First-principles data

Crystal  System  Theory  Remark  Result
amorphous SiO2 on monolayer MoS2  Si atom (bonded to 4 O at 1.58 to 1.76 Å; 2.3 Å from the defect's centre; 2.9 Å into the amorphous SiO2 from the interface) at an O vacancy (charge +2; 2.7 Å into the amorphous SiO2 from the interface) in a stack  HSE06 ΔSCF on HSE06+D3(BJ) geometries  atoms' shifts narrowly missed their lab check; one small model of the interface; atoms move off their sites; not converged with the cell's size; the frozen core made Si's shifts 12% too large in test molecules  defect-induced shift in the Si 2p binding energy of the same atom 1.61 eV
GaN (gallium nitride)  Sc–Si complex (ScGa–SiGa), charge +1, atom: Si with 4 N at 1.75 to 1.79 Å, part of the defect  PBEsol ΔSCF on r²SCAN geometries  such values missed their lab check; the frozen core may make Si's shifts 10 to 20% too large  Si 2p XPS chemical shift vs. Si on the Ga site (q = +1) -0.09 eV